Relaxed structures from a DFT study of an O vacancy near the interface of Al2SiO5 on GaN(0001)

They can include metastable forms and reference structures, such as a clean host or a free molecule. Learned potentials proposed many of the starting structures, and made any amorphous part.

A periodic cell (Al60Ga150H8N150O151Si30, charge +1, net moment 1 μB), relaxed in HSE06:
549
Lattice="11.037 11.47 0 -11.92 11.47 0 0.5053 -0.5656 23.5528" pbc="T T T"
N -4.228 8.596 0.039
N 7.208 8.596 0.046
N -10.491 10.13 0.043
N 0.999 10.139 0.047
N -8.334 12.387 0.028
N 3.146 12.403 0.041
N 0.46 1.655 0.059
N 2.687 3.942 0.088
N -3.402 5.553 0.084
N -1.172 7.841 0.055
N -2.093 10.867 0.079
N 9.367 10.865 0.076
N 0.029 13.135 0.064
N 2.252 15.439 0.098
N -3.859 17.018 0.078
N -1.655 19.311 0.063
Ga 3.636 7.551 0.539
Ga -3.461 12.191 0.504
Ga 8.019 12.201 0.503
Ga -6.536 12.958 0.493
Ga 4.942 12.973 0.509
Ga 3.198 19.005 0.537
Ga -0.796 3.002 0.64
Ga 1.418 5.27 0.636
Ga -1.606 5.998 0.617
Ga -4.784 6.824 0.631
Ga -5.623 9.827 0.557
Ga 5.846 9.847 0.573
Ga -8.663 10.545 0.589
Ga 2.815 10.575 0.614
Ga -4.347 15.195 0.552
Ga 7.128 15.205 0.554
Ga -7.427 15.967 0.576
Ga 4.064 15.989 0.589
Ga 0.972 16.771 0.634
Ga -2.056 17.474 0.616
Ga -5.244 18.283 0.615
Ga 0.598 8.341 0.67
Ga -2.539 9.081 0.726
Ga -0.335 11.388 0.725
Ga -9.683 13.64 0.695
Ga 1.8 13.671 0.7
Ga -1.235 14.474 0.651
Ga 0.131 19.797 0.652
Ga -3 20.544 0.717
Ga -0.783 22.839 0.719
N -3.881 3.74 2.517
N -7.864 7.56 2.53
N 3.613 7.562 2.518
N -5.629 9.877 2.522
N 5.841 9.883 2.529
N -3.449 12.155 2.482
N 8.028 12.16 2.48
N -6.525 12.913 2.473
N 4.954 12.918 2.484
N -4.325 15.206 2.515
N -7.414 15.968 2.54
N -0.789 2.982 2.583
N 1.427 5.293 2.575
N -1.649 6.039 2.565
N -4.756 6.81 2.583
N 0.567 8.332 2.589
N -2.526 9.096 2.636
N -8.723 10.613 2.55
N 2.756 10.62 2.563
N -11.83 11.375 2.633
N -0.345 11.378 2.637
N -9.631 13.656 2.614
N 1.849 13.664 2.62
N -1.232 14.448 2.595
N 4.068 15.969 2.556
N 0.982 16.767 2.583
N -2.103 17.507 2.571
N -5.214 18.274 2.566
N 0.114 19.8 2.584
N -2.985 20.566 2.632
Ga 0.524 1.696 3.249
Ga -2.568 2.469 3.175
Ga 2.749 3.989 3.195
Ga -0.337 4.764 3.218
Ga -3.434 5.526 3.183
Ga -6.535 6.29 3.174
Ga 4.938 6.283 3.174
Ga 1.885 7.058 3.235
Ga -1.203 7.814 3.236
Ga -4.322 8.592 3.207
Ga 7.148 8.588 3.202
Ga -7.398 9.338 3.174
Ga 4.078 9.341 3.183
Ga -10.477 10.111 3.233
Ga 1.003 10.119 3.245
Ga -2.128 10.897 3.229
Ga 9.345 10.893 3.224
Ga -5.206 11.654 3.168
Ga 6.273 11.66 3.174
Ga -8.276 12.388 3.195
Ga 3.202 12.401 3.205
Ga -3.011 13.936 3.176
Ga -6.09 14.695 3.159
Ga 5.391 14.702 3.168
Ga 2.307 15.471 3.199
Ga -0.781 16.238 3.215
Ga -3.882 16.992 3.178
Ga 1.44 18.533 3.232
Ga -1.652 19.285 3.229
Ga 0.085 13.173 3.256
N -2.554 2.463 5.128
N 2.742 3.987 5.149
N -3.428 5.525 5.138
N -6.531 6.291 5.131
N 4.942 6.289 5.127
N 4.07 9.348 5.141
N -7.405 9.35 5.137
N -5.201 11.652 5.128
N 6.278 11.652 5.131
N -2.998 13.933 5.13
N -6.09 14.7 5.117
N 5.393 14.701 5.124
N -3.877 16.995 5.134
N 0.536 1.694 5.191
N -0.334 4.759 5.158
N 1.87 7.061 5.174
N -1.208 7.828 5.177
N -4.32 8.594 5.156
N 7.152 8.59 5.151
N -10.491 10.12 5.179
N 0.989 10.12 5.187
N -2.114 10.89 5.171
N 9.362 10.889 5.167
N -8.289 12.399 5.151
N 3.19 12.401 5.159
N 0.096 13.165 5.198
N 2.302 15.46 5.155
N -0.778 16.229 5.159
N 1.427 18.533 5.176
N -1.655 19.299 5.173
Ga 0.094 -0.092 5.826
Ga 2.31 2.206 5.808
Ga -0.792 2.976 5.787
Ga -3.88 3.737 5.766
Ga 4.509 4.507 5.771
Ga 1.433 5.269 5.795
Ga -1.66 6.036 5.778
Ga -4.77 6.8 5.766
Ga 6.705 6.798 5.766
Ga -7.835 7.568 5.794
Ga 3.642 7.567 5.799
Ga 0.557 8.341 5.829
Ga -2.553 9.099 5.797
Ga 8.922 9.098 5.791
Ga -5.649 9.867 5.787
Ga 5.829 9.866 5.787
Ga -8.723 10.617 5.816
Ga 2.756 10.619 5.823
Ga -0.347 11.381 5.833
Ga -3.439 12.16 5.793
Ga 8.041 12.16 5.793
Ga -6.529 12.924 5.776
Ga 4.951 12.926 5.78
Ga 1.869 13.681 5.813
Ga -1.235 14.448 5.787
Ga -4.325 15.206 5.763
Ga 4.069 15.981 5.772
Ga 0.989 16.742 5.793
Ga -2.106 17.506 5.772
Ga 0.113 19.811 5.823
N -0.783 2.978 7.735
N -3.878 3.734 7.717
N 4.5 4.511 7.721
N 1.435 5.275 7.74
N -1.648 6.039 7.718
N -4.774 6.798 7.716
N 6.701 6.797 7.714
N -7.834 7.565 7.739
N 3.642 7.563 7.742
N -2.548 9.095 7.748
N 8.927 9.094 7.744
N -5.654 9.87 7.74
N 5.823 9.869 7.739
N -3.426 12.158 7.741
N 8.053 12.159 7.74
N -6.539 12.933 7.723
N 4.94 12.933 7.726
N -1.226 14.447 7.736
N -4.322 15.203 7.715
N 4.061 15.982 7.723
N 0.992 16.745 7.739
N -2.092 17.509 7.714
N 0.087 -0.095 7.79
N 2.304 2.204 7.776
N 0.568 8.357 7.779
N -8.732 10.616 7.78
N 2.746 10.615 7.785
N -0.354 11.375 7.795
N 1.863 13.674 7.78
N 0.124 19.828 7.775
Ga -3.428 5.534 8.306
Ga -5.206 11.667 8.344
Ga 6.273 11.667 8.342
Ga -3.871 17.003 8.303
Ga 0.522 1.697 8.389
Ga -2.544 2.476 8.372
Ga 2.751 4.004 8.39
Ga -0.327 4.76 8.356
Ga -6.535 6.282 8.396
Ga 4.942 6.28 8.398
Ga 1.887 7.057 8.391
Ga -1.205 7.825 8.364
Ga -4.325 8.581 8.358
Ga 7.151 8.58 8.356
Ga -7.41 9.329 8.424
Ga 4.068 9.328 8.427
Ga -2.132 10.87 8.422
Ga 9.347 10.868 8.419
Ga -8.281 12.393 8.405
Ga 3.199 12.394 8.409
Ga 0.08 13.168 8.392
Ga -2.987 13.945 8.371
Ga -6.1 14.718 8.36
Ga 5.38 14.72 8.361
Ga 2.31 15.476 8.389
Ga -0.77 16.231 8.353
Ga 1.446 18.529 8.383
Ga -1.648 19.294 8.357
Ga -10.49 10.138 8.466
Ga 0.989 10.137 8.473
N -3.404 5.547 10.23
N -3.848 17.016 10.228
N -2.529 2.493 10.332
N -0.312 4.756 10.305
N 1.893 7.054 10.324
N -1.171 7.813 10.3
N -4.336 8.569 10.298
N 7.14 8.568 10.295
N -5.212 11.698 10.268
N 6.268 11.697 10.265
N -2.972 13.963 10.332
N -6.107 14.737 10.308
N 5.374 14.737 10.308
N -0.754 16.226 10.303
N 1.453 18.525 10.316
N -1.613 19.282 10.294
N 0.503 1.695 10.353
N 2.738 4.005 10.36
N -6.539 6.259 10.354
N 4.937 6.257 10.356
N -7.41 9.3 10.378
N 4.068 9.298 10.38
N -2.172 10.862 10.4
N 9.308 10.86 10.399
N -8.282 12.388 10.375
N 3.198 12.387 10.379
N 0.062 13.164 10.356
N 2.297 15.476 10.357
N -10.502 10.172 10.48
N 0.976 10.17 10.488
Ga -1.648 6.04 10.849
Ga -2.091 17.509 10.845
Ga 2.287 2.204 10.883
Ga -3.88 3.796 10.853
Ga -4.76 6.777 10.883
Ga 6.718 6.776 10.88
Ga 0.581 8.323 10.949
Ga -5.635 9.884 10.895
Ga 5.843 9.884 10.893
Ga -6.519 12.939 10.937
Ga 4.963 12.939 10.935
Ga 1.846 13.676 10.884
Ga -4.323 15.264 10.851
Ga 0.14 19.794 10.937
Ga -0.778 3.008 10.975
Ga 4.496 4.506 11.042
Ga 1.428 5.3 10.961
Ga -2.57 9.021 10.996
Ga 8.908 9.018 10.991
Ga -0.437 11.41 11.043
Ga 11.044 11.41 11.039
Ga -3.484 12.188 10.959
Ga 7.997 12.188 10.954
Ga -1.22 14.478 10.973
Ga 4.056 15.978 11.037
Ga 0.989 16.772 10.953
Ga -7.842 7.521 11.103
Ga 3.637 7.52 11.108
Ga -8.666 10.595 11.108
Ga 2.814 10.594 11.11
H -2.448 8.672 12.484
H -2.903 20.122 12.477
O -5.468 10.334 12.609
O 6.002 10.341 12.606
O 2.233 2.089 12.746
O -3.903 3.834 12.703
O -1.683 5.678 12.693
O -4.625 6.411 12.67
O 1.793 13.56 12.746
O -4.348 15.301 12.7
O -2.129 17.142 12.691
O -5.075 17.874 12.666
O 0.523 19.664 12.748
O 0.96 8.185 12.765
O -3.583 12.559 12.831
O 7.901 12.559 12.824
O -6.47 13.297 12.798
O 5.015 13.296 12.797
O -0.393 0.384 12.893
O -0.371 3.165 12.882
O 4.151 4.164 12.92
O 1.175 5.46 12.862
O 3.559 7.07 12.887
O -8.189 10.476 12.882
O 3.285 10.454 12.883
O -0.839 11.853 12.897
O -0.812 14.634 12.88
O 3.715 15.633 12.911
O 0.739 16.931 12.855
O 3.123 18.544 12.88
Al -4.814 13.738 13.417
Al 6.672 13.738 13.413
Al 0.614 1.784 13.512
Al -0.347 4.838 13.496
Al -3.278 5.433 13.502
Al 0.173 13.252 13.511
Al -0.783 16.309 13.482
Al -3.726 16.9 13.498
Al -8.059 13.719 13.603
Al 3.424 13.716 13.598
Al 2.143 6.662 13.783
Al 1.713 18.126 13.78
Al -2.42 11.664 13.879
Al 9.063 11.661 13.869
O -3.333 10.098 14.013
O 8.144 10.098 13.996
Si -5.019 10.078 14.095
Si 6.459 10.079 14.087
Si 0.555 8.824 14.193
Si 0.116 20.291 14.178
Al -5.118 7.044 14.27
Al 6.355 7.046 14.262
Si 4.271 4.774 14.447
Si -8.612 10.813 14.381
Si 2.866 10.808 14.379
Si 3.839 16.239 14.438
O -0.979 8.874 14.493
O -10.139 10.201 14.456
O 1.333 10.209 14.456
O -1.421 20.351 14.466
O -3.347 7.033 14.613
O -5.52 8.649 14.626
O 5.956 8.651 14.617
O -3.793 18.506 14.605
O -8.466 12.382 14.661
O 3.02 12.375 14.651
O 5.551 5.614 14.835
Al -2.643 8.633 14.846
Al 8.838 8.633 14.827
O 5.122 17.073 14.829
O -2.677 4.486 14.866
O -3.155 15.958 14.875
O 2.942 5.513 15.108
O 1.171 7.55 15.091
O -4.818 13.894 15.09
O 6.687 13.879 15.086
O -7.831 14.732 15.141
O 3.657 14.727 15.129
O 2.516 16.986 15.097
O 0.72 19.008 15.068
O 0.782 1.726 15.186
O -5.436 11.187 15.159
O 6.048 11.184 15.158
O 0.342 13.184 15.185
O -0.265 5.271 15.277
O -0.726 16.73 15.262
O 9.282 12.23 15.449
O -2.205 12.238 15.457
O -7.92 10.296 15.839
O 3.556 10.291 15.84
Si -1.694 4.78 16.037
Si -2.149 16.235 16.027
Al 0.119 6.776 16.443
O -2.858 9.22 16.423
O 8.614 9.229 16.399
Al -0.327 18.233 16.423
Al 1.088 0.859 16.58
Al -6.3 11.094 16.644
Al 5.17 11.099 16.632
Al 0.643 12.305 16.573
Si -5.241 13.924 16.587
Si 6.248 13.912 16.579
Al -8.25 13.863 16.739
Al 3.206 13.876 16.733
O -6.596 12.991 16.848
O 4.884 12.992 16.836
O -1.807 14.846 16.849
O -1.371 3.417 16.899
O -10.692 10.611 16.896
O 0.796 10.589 16.899
O 1.732 3.531 16.987
Al 2.755 5.03 16.957
O -1.773 6.141 16.955
Al -2.421 12.85 17.001
Al 9.049 12.777 17.009
O 1.334 14.988 16.955
Al 2.341 16.517 16.958
O -2.221 17.58 16.966
O -5.342 15.368 17.246
O 6.171 15.355 17.238
O -9.212 12.474 17.313
O 2.266 12.464 17.302
O -0.293 8.163 17.424
Al -8.813 10.65 17.389
Al 2.668 10.653 17.392
O 1.029 17.658 17.419
O -0.745 19.638 17.373
O 1.485 6.207 17.459
O -4.132 13.102 17.534
O 7.353 13.087 17.539
Al 0.215 3.253 17.734
O 3.933 6.647 17.688
Al -0.199 14.716 17.687
O 3.569 15.356 17.74
O 3.452 18.08 17.712
O 3.989 3.891 17.753
O -4.767 6.785 17.753
Si -3.326 9.707 17.831
Si 8.152 9.685 17.816
O -4.937 10.137 17.766
O 6.542 10.117 17.762
O -0.182 1.396 17.885
O 6.713 6.72 17.864
O -0.605 12.864 17.87
Si 0.411 9.439 17.991
Si -0.035 20.902 17.962
Al -3.042 6.754 18.216
O -9.446 9.057 18.19
O 2.04 9.064 18.232
O -7.257 10.804 18.209
O 4.227 10.81 18.205
O -2.545 11.194 18.224
O 8.938 11.179 18.212
Al -3.462 18.184 18.255
Al 2.469 7.343 18.448
Si -6.157 6.895 18.538
Al 1.97 18.793 18.46
Si 5.306 6.91 18.587
Al 5.113 15.547 18.599
Al -6.388 15.565 18.618
O 8.46 8.435 18.805
O -3.027 8.454 18.826
O -0.147 4.09 19.229
Al -6.031 10.058 19.214
Al 5.461 10.093 19.217
O -0.224 10.217 19.217
Al -1.169 11.638 19.244
Al 10.315 11.611 19.247
O -0.59 15.552 19.155
O -0.675 21.658 19.202
O -2.626 5.335 19.27
O -6.508 8.301 19.291
O 4.968 8.326 19.335
O -3.064 16.765 19.291
Al -4.375 13.204 19.392
Al 7.091 13.206 19.389
O -2.329 2.563 19.496
O -2.741 13.996 19.454
O 5.262 5.595 19.642
O 4.942 17.047 19.559
Si -1.726 4.103 19.676
O -5.712 14.305 19.651
O 5.75 14.284 19.652
Si -2.135 15.538 19.666
O 6.675 11.546 19.952
O -4.816 11.552 19.978
O 2.393 6.932 20.095
O 1.619 18.426 20.066
O -0.801 0.902 20.895
O -1.223 12.365 20.906
O -6.121 10.018 21.076
O 5.332 10.091 21.089
O 1.423 2.538 21.306
O -1.368 3.844 21.311
O 2.325 4.692 21.311
O -2.047 7.294 21.297
O -5.104 7.48 21.346
O -3.433 9.839 21.35
O 7.992 9.829 21.343
O -10.187 11.075 21.305
O 1.328 11.107 21.316
O -4.248 13.451 21.346
O 0.982 14.044 21.323
O -1.785 15.261 21.292
O 1.874 16.207 21.33
O -2.575 18.785 21.318
O 6.243 7.488 21.387
O 0.289 8.637 21.432
O -8.557 9.023 21.38
O 2.943 9.039 21.378
O 7.204 13.417 21.357
O -7.298 14.1 21.417
O 4.164 14.102 21.427
Al -2.056 2.148 21.528
Al 0.457 4.169 21.544
Al 5.645 5.828 21.521
Al -5.796 5.865 21.512
O 0.414 6.081 21.45
Si 2.213 6.301 21.538
Al -6.865 8.433 21.526
Al 4.619 8.521 21.548
Si -4.716 10.789 21.478
Si 6.755 10.833 21.485
Al -2.475 13.6 21.54
Si -5.664 14.407 21.517
Si 5.794 14.403 21.525
O 6.272 15.94 21.506
O -5.198 15.951 21.505
O -0.217 17.48 21.458
Si 1.999 17.832 21.505
O 3.626 18.145 21.504
O -0.225 20.103 21.462
Al 0.017 15.708 21.591
Al -3.531 8.122 21.692
Al 7.876 8.125 21.712
Al 0.821 0.966 21.76
Al 3.056 3.177 21.802
Si -9.97 9.57 21.823
Si 1.545 9.61 21.835
Al 0.398 12.467 21.761
Al 2.604 14.688 21.807
Si -0.578 7.347 21.872
Si -1.078 18.776 21.858
H -2.943 4.994 22.619
H -1.594 10.236 22.614
H 9.88 10.22 22.613
H -7.882 11.818 22.563
H 3.601 11.841 22.576
H -3.386 16.457 22.612
N -4.737 11.123 23.25
N 2.34 6.523 23.345
N 6.738 11.135 23.261
N -2.014 1.937 23.424
N -2.453 13.396 23.436
N -5.606 14.161 23.416
N 5.872 14.164 23.425
N 1.87 17.997 23.366
N 0.217 4.177 23.488
N -6.002 5.714 23.532
N 5.422 5.713 23.481
N -6.842 8.735 23.492
N 4.622 8.75 23.496
N -0.233 15.642 23.527
